crystal & symmetry & theory & result \\
\hline
Rh-Ga compound RhGa & #198 & DFT-r2SCAN & Rh 4d projected DOS at the Fermi level (states/eV per Rh atom) 0.28; Ga 4s projected DOS at the Fermi level (states/eV per Ga atom) 0.011; Ga 4p projected DOS at the Fermi level (states/eV per Ga atom) 0.11 \\
Y-Al-Sn compound Y2AlSn2 & #127 & DFT-r2SCAN & mean Bader basin volume V_Bader of Y 17.9 Å³; mean Bader basin volume V_Bader of Al 22.4 Å³; mean Bader basin volume V_Bader of Sn 33.8 Å³ \\
Mn3NpO6F2 & #12 & r2SCAN+U & O 2p orbital occupancy per atom 4.7; barycentre of the filled part of the O 2p band referenced to the valence band edge Ev -3.90 eV; F 2p orbital occupancy per atom 5.7; barycentre of the filled part of the F 2p band referenced to the valence band edge Ev -4.45 eV \\
copper nickel sulfide (CuNi5S8) & #216 & DFT-r2SCAN & net magnetic moment μ 0.1 μB per atom \\
copper manganese sulfide (Cu3MnS4) & #121 & DFT-r2SCAN & R at λ = 450 nm 31 %; R at λ = 550 nm 22 %; R at λ = 633 nm 6 %; R at λ = 650 nm 4 % \\
ordered LaMg0.5Zn2.5 & #63 & DFT-r2SCAN & L* (CIELAB colour) 82; a* coordinate in CIELAB color space -2; b* 0.00; chroma (C*ab) 2 \\
Ho3Os & Pnma & DFT-r2SCAN & V/N 26 A^3/atom \\
La3Ni & P21/m & DFT-r2SCAN & Drude plasma frequency 2.75 eV; rms Fermi velocity ⟨v_F²⟩^(1/2) 2.81 ×10⁵ m/s; ρ0λ product 19.5 ×10⁻¹⁶ Ω m²; minimum plasma frequency 2.33 eV; plasma frequency along the direction where it is highest 3.40 eV; resistivity × MFP along the best axis 13.6 ×10⁻¹⁶ Ω m² \\